Simulation summary

r2SCAN+rVV10 run on CsPbVSe4 (#14) finished: formation enthalpy = -0.94 eV per atom
r²SCAN run on Ni3Pd13Te2 (#150) finished: formation enthalpy = -0.09 eV per atom